{"compound": "initially bare Mo(110), then modified (added Cl: 4.8 per nm²)", "system": "recoil ejection of MoCl2 from the surface, kick along the outward normal to the group MoCl2 as a whole with ligands that it shared with its neighbours, which has 10 Mo-Mo and 4 Cl-Mo bonds to the surface and whose Mo lies 1.82 Å below the highest atom, 0.84 nm² cell at 0 K, one trajectory after a recoil of 9.885 eV", "method": "r2SCAN molecular dynamics", "height gain of the MoCl₂ after 16.05 fs [Å]": 0.530, "height gain of the MoCl₂ after 33.48 fs [Å]": 1.02, "height gain of the MoCl₂ after 55.82 fs [Å]": 1.56, "height gain of the MoCl₂ after 77.63 fs [Å]": 2.00, "height gain of the MoCl₂ after 108.65 fs [Å]": 2.52, "height gain of the MoCl₂ after 148.84 fs [Å]": 3.04}